Calculations on Co2Zn2Ge (P-3m1) with DFT (LDA) yield an energy of formation of -0.2 eV per atom.

Calculations on orthorhombic Ca4AlGa3O10 (Fmm2) with SevenNet-l3i5 (machine-learned potential) yield a shear modulus (Hill average) of 55.74 GPa, a Young's modulus (Hill average) of 144.3 GPa, a highest zone-centre vibration of the computed cell of 755.8 cm⁻¹, an energy of mixing from Ca2Al2O5 and Ca2Ga2O5 in the Fmmm structure of 6.250 meV/atom, a Poisson's ratio (Hill average) of 0.294 and a longitudinal speed of sound in a polycrystal of 6.829 km/s.